Simulation summary

* Mn4RhCo3 (I4/mmm), (100) surface, 10.1 Å film: AM05 net magnetic moment μ 2.17 μ_B/atom
* MnNiF₆(112̄0) slab (R3̄, no. 148), 4.9 Å thick: LDA+U net magnetic moment μ 0.62 μ_B/atom
* IrCo₂Ni(112̄0) slab (P6̄m2, no. 187), 3.9 Å thick: HSE06 net magnetic moment μ 1.60 μ_B/atom
* LaYCo₂(010) slab (Amm2, no. 38), 4.0 Å thick: WC net magnetic moment μ 0.32 μ_B/atom
* Mn₂GaGe(110) slab (I4mm, no. 107), 7.7 Å thick: SCAN+rVV10 net magnetic moment μ 1.83 μ_B/atom
* NbMnIrAl(110) slab (F4̄3m, no. 216), 6.4 Å thick: r2SCAN net magnetic moment μ 1.00 μ_B/atom
* RhCo, (110) film, about 9 Å thick ({100} on the underlying cubic axes): HISS net magnetic moment μ 1.76 μ_B/atom
* AgFeO₂ (silver iron oxide) (C2/c, no. 15), (001) surface, 7.4 Å thick: HISS (remark: doubtful: the run may have ended in a false, metastable or unconverged electronic or spin state) net magnetic moment μ 0.58 μ_B/atom
* Y2RuCo, (110) film, about 7 Å thick, with Pt for the outermost Co: PBEsol net magnetic moment μ 0.06 μ_B/atom
* Co₅Si(110) slab (P4/mmm, no. 123), 5.4 Å thick: HISS (remark: doubtful: the cells may be in different spin or electronic states, so their differences needn't come from the stated change) net magnetic moment μ 1.48 μ_B/atom
* RbSmSe₂ (R3̄m, no. 166): HSE12 net magnetic moment μ 1.25 μ_B/atom
* WMn2Al (Fm-3m), (110) surface, 6.2 Å film: LDA net magnetic moment μ 0.58 μ_B/atom
* Nb₇Mn₆ (R3̄m, no. 166): PBEsol (remark: doubtful: two programs disagree under PBEsol) net magnetic moment μ 0.15 μ_B/atom
* FeRhPd (P4/nmm): HSE06 net magnetic moment μ 1.55 μ_B/atom
* α-Sr₂VO₄(100) slab (I4/mmm, no. 139), 3.8 Å thick: vdW-DF net magnetic moment μ 0.14 μ_B/atom
* FePt₃Cu₂ (Cmmm, no. 65): r2SCAN net magnetic moment μ 0.72 μ_B/atom
* K₂PuCl₆(110) slab (C2/m, no. 12), 5.9 Å thick: LDA+U net magnetic moment μ 0.44 μ_B/atom
* IrCo4 (I4/m), (100) surface, 8.4 Å film: r2SCAN net magnetic moment μ 1.78 μ_B/atom
* TiMoAl₄ (Imma, no. 74): LDA net magnetic moment μ 0.00 μ_B/atom
* YScMn₂CSi₂ (Cm, no. 8): PBEsol net magnetic moment μ 0.21 μ_B/atom
* ZrNbMn₂ (P4/mmm, no. 123): r2SCAN net magnetic moment μ 0.12 μ_B/atom
* AlVNb₂O₈ (Cm, no. 8): LDA net magnetic moment μ 0.17 μ_B/atom
* Ti4Ir2Co (R-3m), (0001) surface, 13.8 Å film: r²SCAN+rVV10 net magnetic moment μ 0.16 μ_B/atom
* NbCrTe₅(010) slab (P2₁/m, no. 11), 7.6 Å thick: r2SCAN net magnetic moment μ 0.36 μ_B/atom